Sr2Pd4Zn3Sn (P-4m2) by DFT-r2SCAN => d_NN(Pd–Zn) 2.54 Å, d_NN(Pd–Sn) 2.65 Å, d_NN(Sr–Zn) 3.33 Å
HgPdS2 (C2/c) by r²SCAN+rVV10 => d_NN(Pd–S) 2.34 Å, d_NN(Hg–S) 2.37 Å
RuAgSb6 (C2/m) by r²SCAN+rVV10 => d_NN(Ru–Sb) 2.61 Å, d_NN(Ag–Sb) 2.74 Å
Ca2Ni17 (R-3m) by DFT-r2SCAN => first-neighbor distance r(Ni–Ni) 2.33 Å, d_NN(Ca–Ni) 2.93 Å
C2H5KN3O3PS2 (P-1) by r²SCAN+rVV10 => d_NN(O–H) 0.98 Å, d_NN(N–H) 1.03 Å, d_NN(C–O) 1.23 Å, d_NN(P–N) 1.70 Å, d_NN(P–S) 1.96 Å, d_NN(K–O) 2.67 Å
Sc4AgGaAl2 (R-3m) by DFT-r2SCAN => d_NN(Sc–Al) 2.90 Å, d_NN(Sc–Ga) 2.90 Å, d_NN(Sc–Ag) 2.95 Å
Rb2PuO3 (C2/m) by r²SCAN+U => d_NN(Pu–O) 2.28 Å, d_NN(Rb–O) 2.71 Å
K5WO6 (C2/m) by DFT-r2SCAN => d_NN(W–O) 1.94 Å, d_NN(K–O) 2.60 Å